PBEsol gives C3N4Ti7 in R3m (+1.5% biaxial strain in the (11-20) plane) a DOS within ~0.4 eV of E_F of 0.321 states/eV per atom, a strain energy of 7.828 meV atom⁻¹ and an average in-plane normal stress (+ tensile, − compressive) of 8.659 GPa.

PBEsol predicts that a two-dimensional (2D) nanosheet of SeTeTi (remark: without LO-TO splitting) has a top zone-centre optical mode of 311 cm-1.